Crystal	Symmetry	Method	Remark	Result
zircon-type VLaO4	-	DFT (r2SCAN)	-	negative of the reaction energy with ice 0.00 eV per molecule; mass of H₂O taken up from ice in the first step relative to the material's initial mass 0.00 %
VCrMgO4	Imma	r²SCAN+U	the crystal is unstable	negative of the reaction energy with ice 0.18 eV per molecule